r2SCAN+rVV10 predicts that the band of the Ru-O stretch of O bonded to C and Ru (mixed with the skeletal bend at Ru bonded to four O; one mode per cell) at the reacting site after the step O-Ru(C5H5)* + HCOOH → O-Ru(O2CH)* + CpH (earlier: RuCp2 binds at O-H and loses Cp as CpH) on α-cristobalite SiO2(101) with 4.9 single silanols per nm² (1.6 nm² cell) (remark: the product may have lower forms) has a mean bond length ⟨r⟩ of the stretching bonds of 2.059 Å and a longitudinal Cartesian force constant between the bonded atoms of 6.6 eV/Å².